Calculated properties

Compound & Symmetry & System & Functional & Result \\
\hline
BaSrTe2 & R-3m & - & DFT-HSE06 & lowest optical phonon at the zone centre (negative if imaginary) 77.68 cm⁻¹ \\
PbGe$_{3}$ & No. 166 & - & MACE-MPA-0 (machine-learned potential) & lowest optical phonon at the zone centre (negative if imaginary) 25.09 cm⁻¹ \\
FeCoNi$_{2}$ & No. 123 & under biaxial strain of -2% in the (001) plane & MEAM (force field) & lowest optical phonon at the zone centre (negative if imaginary) 210.9 cm⁻¹ \\
YRuO3 & Pnma & +1.6% biaxial strain in the (010) plane & DFT-PBEsol & lowest optical phonon at the zone centre (negative if imaginary) 87.90 cm⁻¹ \\
rhombohedral AsBrSr$_2$ & R-3m & (0001) in-plane biaxial strain of +3.6%, no out-of-plane cell relaxation & DFT-PBEsol & lowest optical phonon at the zone centre (negative if imaginary) 49.39 cm⁻¹ \\
CdInSbSe & R3m & - & DFT-PBEsol & lowest optical phonon at the zone centre (negative if imaginary) 31.51 cm⁻¹ \\
ZrRu$_{3}$C & No. 221 & - & DFT-r2SCAN & lowest optical phonon at the zone centre (negative if imaginary) 156.5 cm⁻¹; electron-phonon coupling constant λ 0.194; electrons' mean free path at 300 K 19.64 nm \\
LaPtZn & No. 187 & - & DFT-PBEsol & lowest optical phonon at the zone centre (negative if imaginary) 73.37 cm⁻¹; resistivity from phonons at 300 K (in the basal plane) 29.30 μΩ cm; resistivity from phonons at 300 K (along c) 41.50 μΩ cm; electron-phonon coupling constant λ 0.608; electrons' mean free path at 300 K 4.494 nm \\
Ta$_{8}$Ga & No. 139 & - & DFT-r2SCAN & lowest optical phonon at the zone centre (negative if imaginary) 69.63 cm⁻¹ \\
Cu2Te & P43212 & - & DFT-PBEsol & lowest optical phonon at the zone centre (negative if imaginary) 20.00 cm⁻¹ \\
MgCu$_{2}$SiSeTe$_{3}$ & No. 8 & under biaxial strain of +2.25% in the (001) plane & PET-MAD-S 1.6 (machine-learned potential) & lowest optical phonon at the zone centre (negative if imaginary) 55.06 cm⁻¹ \\
GaVO4 & Cmcm & - & DFT-r2SCAN & lowest optical phonon at the zone centre (negative if imaginary) 157.7 cm⁻¹; mean electronic relative permittivity 4.141; long-wavelength refractive index (mean over directions) 2.035 \\
L12 TaRh$_{3}$ & No. 221 & [001] axis strained uniaxially by +2.4% & DFT-HSE06 & lowest optical phonon at the zone centre (negative if imaginary) 113.7 cm⁻¹ \\
Zr$_{3}$In & No. 194 & - & HSE12s & lowest optical phonon at the zone centre (negative if imaginary) 102.3 cm⁻¹ \\
PtNi$_{4}$ & No. 87 & [110] axis strained uniaxially by -4.5% & DFT-PBEsol & lowest optical phonon at the zone centre (negative if imaginary) 159.3 cm⁻¹ \\
gallium (Ga) & No. 166 & under an applied pressure of 1 GPa & DFT-PBEsol & lowest optical phonon at the zone centre (negative if imaginary) 17.26 cm⁻¹ \\